DFT results

C54-TiSi2(001), restructured from the clean surface, after adsorbing 0.6 N per nm², reaction NH3(g) → N(surface) + 3/2 H2(g), A = 1.57 nm² per surface cell | r2SCAN+rVV10 (remark: not checked against measurements; a rebuilt layer, which a real surface needn't reach) | average reaction energy from zero to this coverage -0.77 eV